{"formula": "Fd-3m ScNi2(111) on P42/mbc SeO2(100)", "xc": "r2SCAN+rVV10 with HSE06 band edges", "remark": "this method failed a lab check: a barrier's change between two metals on one substrate", "E_c − E_F at the interface [eV]": 2.75, "E_F − E_v at the interface [eV]": 2.27}
{"formula": "R-3m RbDyO2(10-11) on I4/m Ga2Te5(101)", "xc": "r2SCAN+rVV10 with HSE06 band edges", "remark": "4f levels left out", "valence band offset of RbDyO2 with respect to Ga2Te5 [eV]": -1.78, "conduction band offset of RbDyO2 with respect to Ga2Te5 [eV]": 1.77}
{"formula": "MAX-phase Ti2AlN(0001)/spinel ZnRh2O4(111) interface", "xc": "r2SCAN+rVV10", "remark": "this method failed a lab check: work of separation", "work of separation per unit area [J/m^2]": 3.94}
{"formula": "amorphous Si0.8B0.2O1.63N0.18 on GaN", "xc": "r2SCAN with hybrid band edges", "remark": "a learned potential made the glass", "hole tunneling barrier [eV]": 1.42}